Computed values

monoclinic InSbTe4(010) slab in C2/m, t_film = 4.3 Å | LDA | ionisation energy 4.17 eV
cubic Cs2AgGaCl6(110) slab in Fm-3m, t_film = 14.3 Å | r²SCAN | ionisation energy 6.71 eV
HfTi2Te6, neutral Hf monovacancy in a sheet, simulation box of 36 atoms | HSE12s (remark: doubtful) | ionisation energy 5.25 eV
ZrTi2Sn2Se10, sheet | HSE06 | ionisation energy 6.06 eV
Mo3S2SeTe3 in Cm, sheet, 2 layers | r2SCAN+rVV10+SOC (remark: doubtful) | ionisation energy 5.52 eV
Lu2Zr2O7 in C2/m, (110) surface, 10.9 Å film | r²SCAN | ionisation energy 6.82 eV
orthorhombic ordered In0.4Ga0.6As0.4Sb0.6(100) slab in Imm2, t_film = 8.6 Å | HSE06 | ionisation energy 4.90 eV
hexagonal lithium arsenide (Li3As) in P63/mmc, (0001) facet, t_film = 15.6 Å | PBEsol+D3(BJ) | ionisation energy 2.63 eV
orthorhombic cadmium stannate (Cd2SnO4) in Pbam, (110) facet, t_film = 9.7 Å | vdW-DF3-opt2 | ionisation energy 5.44 eV
tetragonal calcium tungstate(101) slab, t_film = 14.2 Å | PBEsol | ionisation energy 6.17 eV
tetragonal SrB2C2(100) slab in P4/mbm, t_film = 5.4 Å | r2SCAN+D3(BJ)-ATM+SOC | ionisation energy 4.31 eV
Si4CGe3 in P3m1, (11-20) surface, 3.7 Å film | r²SCAN | ionisation energy 5.23 eV
rhombohedral sodium hexachlorozirconate (Na2ZrCl6) in R-3, nanosheet, 1 monolayer | HSE06+D3(BJ) | ionisation energy 9.15 eV
rhombohedral ordered Cd0.6Zn0.4S0.2Se0.8(11-20) slab in R3m, t_film = 4.1 Å | optPBE-vdW | ionisation energy 5.98 eV
trigonal ordered Cs0.5K0.5NaTe(10-10) slab in P-3m1, t_film = 9.3 Å | PBEsol | ionisation energy 3.92 eV
baryte (barium sulfate), (001) facet, t_film = 10.7 Å | PBEsol+D3(BJ) | ionisation energy 6.58 eV
orthorhombic BaYNO(100) slab in Pca21, t_film = 10.7 Å | HSE06 | ionisation energy 3.11 eV
Cs2MgSnTe4 in I-42m, (100) surface, 9.0 Å film | HSE06 | ionisation energy 5.89 eV
KFeAgF6 in C2, (100) surface, 5.9 Å film | optB88-vdW | ionisation energy 7.13 eV
monoclinic ordered Mg0.25Cd0.75S0.25Se0.75(010) slab in Cm, t_film = 8.5 Å | r²SCAN | ionisation energy 6.27 eV
monoclinic WAlO4(110) slab in C2/m, t_film = 14.5 Å | HSE03 | ionisation energy 6.03 eV
monoclinic Pb5CdS6(010) slab in C2/m, t_film = 6.2 Å | HSE06 | ionisation energy 4.44 eV
monoclinic Cu2CdSiSSe3(010) slab in Cm, t_film = 4.0 Å | N12-SX | ionisation energy 5.97 eV
tetragonal Ba2Ag2CoO2Se2(100) slab in I4/mmm, t_film = 4.0 Å | r²SCAN | ionisation energy 2.58 eV
bismuth telluride (Bi2Te3), neutral Bi monovacancy (5-fold site) in a sheet, simulation box of 30 atoms | HSE12 | ionisation energy 5.14 eV
Si2CGe in Fmm2, (100) surface, 12.2 Å film | LDA | ionisation energy 4.96 eV
CuGaOS in P21/c, (001) surface, 14.7 Å film | r²SCAN | ionisation energy 5.03 eV
RbSnCl3 in P21/m, (100) surface, 22.0 Å film | r2SCAN+D3(BJ)-ATM | ionisation energy 6.03 eV
ZrTeS4 in P2/m, sheet, 1 layer | rVV10 | ionisation energy 6.29 eV
tetragonal Al2BP2As(100) slab in I-4m2, t_film = 9.1 Å | r2SCAN+D4+SOC | ionisation energy 5.11 eV
K3Na2I5 in Immm, (100) surface, 9.5 Å film | PBEsol | ionisation energy 5.46 eV
RbAlSbH in R3m, (11-20) surface, 13.1 Å film | TASK | ionisation energy 3.71 eV